- reaction H2O* + O* → 2 OH* on Ni/Si-terminated NiSi(111) precovered with 13.0 O per nm², 1.16 nm² of surface per periodic cell: RPBE//rev-vdW-DF2 (remark: the layer has a lower arrangement that the search missed; the surface itself rearranges; the layer rearranges into a lower form than its reference; may include a further rebuilding of the surface; the top lies below the separated reactants or products) TS energy shift, covered minus clean surface, gas-referenced -1.75 eV
- In-Zn-O in the amorphous phase (In:Zn at. ratio 5:1), In atom (neighbours O at 2.03, 2.08, 2.10, 2.13 and 2.23 Å; nearest metal In at 3.26 Å; 2.76 Å from the defect) at interstitial H (charge 0; as H on metal; nearest metals Zn at 1.8 Å, In at 2.2 Å, In at 2.8 Å, In at 3.0 Å and Zn at 3.1 Å): HSE06 on r²SCAN geometries (remark: a learned potential made the glass; the structure isn't a minimum in HSE06; this method's Ga and In couplings were 30 to 70% too small in two measured radicals; the isotropic part lacks core polarization; this form is never the stable one in HSE06) a_iso(¹¹⁵In) -44.7 MHz, ¹¹⁵In HFCC (smallest-magnitude principal component) -43.8 MHz, intermediate-magnitude principal value of the ¹¹⁵In hyperfine tensor -45.2 MHz, largest-magnitude eigenvalue of the In-115 hyperfine matrix -45.2 MHz
- OH⁻-induced splitting of the Zr–O bond in a water-solvated zirconium silicate cluster (Zr(OSiH3)2(OH)-OSiH3), hydrolysis reaction, 3 additional explicit waters, etchant concentration 1 mol/L: ωB97M-V/SMD//B3LYP-D4 (remark: this method missed its lab check; the change with temperature is unreliable; the vibrations don't confirm a saddle; the metal has fewer neighbors than in many solids, so may react far more easily than its film; the metal may hold too few waters; ωB97M-V's barriers on metals are below measured ones; forms with a further bridge, which can be much lower, were left out) Δ‡G at 80 °C (greatest increase from the reactants or any preceding local minimum) 54.4 kJ/mol, decadic logarithm of the Eyring–Polanyi rate per bond in s⁻¹ at 80 °C with etchant at 1 mol dm⁻³ 4.8
- germanium (Ge), C-vacancy complex (C_Ge–V_Ge), at the measured lattice, charge -1, spin 1/2, about Cs symmetry, nucleus: Ge with 4 Ge at 2.44 to 2.48 Å, 3.55 Å from the atom with the most spin, mean of 2 alike: PBEsol on HSE06 geometries (remark: sensitive to the k-mesh; rough, as it's sensitive to the k-mesh; the isotropic part lacks core polarization) isotropic ⁷³Ge hyperfine constant -12.0 MHz, b(⁷³Ge) (hyperfine tensor with A∥ = a + 2b) -2.17 MHz
- layered hexagonal (held flat) GaN with Sr on 12.5% of the cation sites and Ge on 12.5% of the cation sites, stress-free, one quasi-random Ga36Sr6Ge6N48 cell: r²SCAN+rVV10 average Bader charge of Ga 1.65 e, average Bader charge of Ge 2.04 e, average Bader charge of Sr 1.44 e, average Bader charge of N -1.67 e
- sapphire (aluminum(III) oxide), C–Ga complex (C_O–Ga_Al), charge +1, spin 1/2, about C1 symmetry, nucleus: Ga with 5 O at 1.89 to 2.11 Å and 1 C at 2.01 Å, part of the defect, 2.01 Å from the atom with the most spin: DD-PBE0 on HSE06 geometries (remark: this charge is never the stable one) ⁶⁹Ga nuclear quadrupole coupling eQV_zz/h -28.3 MHz, N↑ − N↓ in the atom's Voronoi cell 0.028 electrons
- hexagonal germanium(IV) oxide, Al–Si complex (Al_Ge–Si_Ge), charge -1, C1 symmetry, local vibrational mode: the 7th highest of 11, in a phonon gap: r²SCAN (remark: its lab check passed, but had no case like this; may lie within the host's longitudinal optical band) harmonic frequency 629 cm^-1
- In-Zn-O in the amorphous phase (In:Zn at. ratio 1:3), O atom (bonded to 1 In and 3 Zn; 2.81 Å from the defect) at an O vacancy holding one H (charge -1; as H on metal; the missing O was bonded to 2 In and 2 Zn; nearest metals Zn at 1.9 Å, In at 1.9 Å, Zn at 2.1 Å, In at 2.4 Å and Zn at 2.7 Å): r²SCAN (remark: not checked against measurements; a learned potential made the glass; it may ionize in a larger cell; metals trap two of the electrons, and in HSE06 such forms are almost never as stable as charge +1; without the cell's charged background, about 0.2 eV higher per unit of positive charge; with the core hole its sign may differ) initial-state O 1s core-level binding energy shift relative to the O average in the defect-free film 0.17 eV, initial-state oxygen 1s core-electron binding energy minus that of the same atom without the defect -0.01 eV
- Co segregated to the coincidence interface between Mo(110) and Ti(0001), interfacial solute density of one atom per 1.05 nm², 15:14 surface cells in coincidence at 0.4°, titanium layer strained by 1.4% and -0.6%: r²SCAN (remark: not checked against measurements; an idealized interface, with no sites tried inside the Ti; the partner has distorted) segregation energy at the most stable site, relative to a substitutional site in bulk Mo (negative = favorable segregation) -1.75 eV
- A-type lanthanum sesquioxide, N–Si complex (N_O–Si_La), charge -1, spin 1/2, on the O site with 4 La at a mean 2.39 Å, about C1 symmetry, nucleus: La with 7 O at 2.32 to 2.74 Å, 6.71 Å from the atom with the most spin: DD-PBE0 on HSE06 geometries (remark: this charge is never the stable one; the cell is far too small for this state) N↑ − N↓ in the atom's Voronoi cell 0.005 electrons
- In-Ga-O in the amorphous phase (In:Ga at. ratio 1:2), Ga atom (neighbours O at 1.82, 1.84, 1.85 and 1.86 Å; nearest metal Ga at 2.97 Å; 6.5 Å from the defect) at an O vacancy holding one H (charge 0; as H on metal; the missing O was bonded to 2 In and 2 Ga; nearest metals Ga at 1.7 Å, Ga at 2.3 Å, In at 2.4 Å, In at 2.6 Å and Ga at 3.6 Å): LAK on r²SCAN geometries (remark: a learned potential made the glass; it may ionize in a larger cell; this form is never the stable one in HSE06) s-channel spin population in the atom's projector augmented-wave sphere 0.008 electrons, l = 1 projected spin population in the atom's PAW augmentation sphere 0.006 electrons, d-projected spin population within the atomic PAW sphere 0.002 electrons
- the reaction Mo(Cp)* → Mo(cyclo[CCHCHCHCH])* + H* on Mo/Si-terminated tetragonal MoSi2(110): harmonic transition-state theory on rev-vdW-DF2 (remark: this method missed its lab check on barriers) base-10 logarithm of the forward reaction rate constant in s⁻¹ at 200 °C 5.2, base-10 logarithm of the forward reaction rate constant in s⁻¹ at 300 °C 6.4, base-10 logarithm of the forward reaction rate constant in s⁻¹ at 400 °C 7.2, log10 of the backward rate constant in site⁻¹ s⁻¹ at 300 °C and unit coverages 8.6
- B diffusion along the Σ5 (001) twist grain boundary in fcc Ir: GGA-PBEsol (remark: the same calculation in r2SCAN missed its lab check) activation energy for diffusion along [-130] (including any defect formation energy) 1.85 eV
- gaseous Mo(NCMe)2⁻, quartet, anion of: bis(acetonitrile)molybdenum: ωB97X-D3(BJ) Mo partial atomic charge (Hirshfeld) 0.30 e, Hirshfeld charge on each acetonitrile ligand -0.65 e, Hirshfeld Nα − Nβ for the Mo atom 2.79, Hirshfeld spin population on each acetonitrile ligand 0.11
- unsupported 5-cation-layer HfO2 (111) slab cleaved from the centrosymmetric orthorhombic Pbcn phase, ε∥ = -3% (biaxial), both faces clean, (hkl) in the 4.9 × 5.7 × 5.2 Å setting: r²SCAN+rVV10 (remark: not checked against measurements; it may have no barrier to the lower form; only metastable) separation of cation layers 1 and 2 (layer 1 at the face with the higher vacuum level) 3.185 angstrom, separation of cation layers 2 and 3 (layer 1 at the face with the higher vacuum level) 3.032 angstrom, separation of cation layers 3 and 4 (layer 1 at the face with the higher vacuum level) 2.964 angstrom, separation of cation layers 4 and 5 (layer 1 at the face with the higher vacuum level) 2.922 angstrom
- zeta-diniobium pentoxide, F interstitial (F_i): HSE nearest-neighbor F-Nb distance (charge state -1) 2.06 angstrom
- cubic cobalt disilicide (CoSi2) (Fm-3m), vacancy-mediated In diffusion, substituting for Si, as a complex with a vacant Si site: RPBE on r²SCAN geometries (remark: the same calculation in r2SCAN missed its lab check; may not be converged with the cell's size) activation energy of diffusion at a fixed vacancy concentration 0.97 eV
- bixbyite yttrium sesquioxide, Ge–O complex (Ge_Y–O_i), charge +1, on the Y site with 6 O at 2.25 to 2.33 Å, atom: O with 1 O at 1.48 Å, 1 Ge at 1.92 Å and 2 Y at 2.48 to 2.69 Å, part of the defect: PBEsol ΔSCF on r²SCAN geometries (remark: such values missed their lab check) O 1s core-level binding energy shift from the defect-free crystal 3.27 eV
- aqueous oxidation of the Si-Sb bond of SiH2(OH)-SbH2 (a cluster model of antimony-doped silicon) by peracetic acid, 1 M etchant, +3 explicit H2O, multi-step oxidation: r²SCAN-D4/SMD//B3LYP-D4 (remark: this method missed its lab check; the change with temperature is unreliable) decadic logarithm of the Eyring–Polanyi rate per bond in s⁻¹ at 80 °C with etchant at 1 mol dm⁻³ 2.3
- an O vacancy near the interface of amorphous Al2O3 on amorphous SiO2, 0.9 Å into the amorphous SiO2 from interface 1, total charge 0, reaction: Si-Si + a free H atom → Si• + H-Si, or a bridge of H: LC-ωPBE (remark: one path at one site in one model; the reactants have a lower arrangement; not checked against measurements) E_initial (ref. neutral site + isolated H atom) 0.02 eV
- AlP (F-43m) at a substitutional Be doping level of 3.8×10²⁰ cm⁻³ (Al-site dopant fraction x = 1.56%), periodically doped with neutral impurities, r2SCAN cell parameters from before doping, excluding SOC: TASK on r²SCAN geometries (remark: not checked against measurements) height of the valence-band maximum (VBM) above the Fermi energy 0.082 eV, depth of the Fermi level below the CBM 2.544 eV
- Si nitride Si-N scission by H3PO4 (Si(NH2)3-NH2 cluster, aqueous phase), 1 M etchant, 4 more waters treated explicitly, associative channel, distinct from the lowest-lying path found: ωB97M-V/C-PCM//B3LYP-D4 (remark: this method missed its lab check; rough, as a constrained structure stands in for a saddle; ωB97M-V's Si-N barriers are far below those from measured etch rates) Δ‡G at 25 °C (greatest increase from the reactants or any preceding local minimum) 56.8 kJ/mol
- 180° wall with an (010) wall plane in the polar o-phase (Pca2_1) of Hf0.944La0.028Ta0.028O2, continuous tetragonal order, polar layers lined up across the wall, single disorder realization, 216 sites: r²SCAN+rVV10 a-axis length of the single-domain crystal 5.242 angstrom, lattice constant b (of a single domain) 5.038 Å, unit-cell parameter c in the single-domain state 5.057 angstrom
- SiH2(OH)-SiH3 + HF2⁻ + NH4⁺ (aqueous Si–Si cleavage, Si cluster model), extra explicit H2O: 3, etchant: 1 mol/L, preassociated, mechanism: associative: ωB97M-V/C-PCM//B3LYP-D4 (remark: this method missed its lab check; in ωB97M-V/SMD it lies below a neighboring minimum, so is no barrier from that side) TS4 Gibbs energy ΔG referenced to the separate reactants at 25 °C (transfer of hydrogen) 43.6 kJ/mol